1. h-boron nitride, Mg–vacancy complex (MgB–VN), at the measured lattice, charge +1, spin 1/2, about Cs symmetry, nucleus: B with 3 N at 1.42 to 1.47 Å, 1.42 Å from the atom with the most spin, mean of 2 alike: HSE06 nuclear quadrupole coupling constant of ¹¹B 3.64 MHz, quadrupole asymmetry parameter 0.05, integrated spin magnetization in the atom's Voronoi volume 0.013 electrons, s-orbital spin population in the atom's PAW sphere 0.001 electrons, integrated p spin density inside the atomic PAW sphere 0.006 electrons